DFT results

According to PBE, Pb6S3SeTe2 (C2/m) (ε_[100] = +1.6%, uniaxial) has a V/N of 30 Å^3/atom.
According to PBE, ZrMoN2 (P-6m2) ((0001) biaxial strain, ε = +0.5%) has a V/N of 13 Å^3/atom.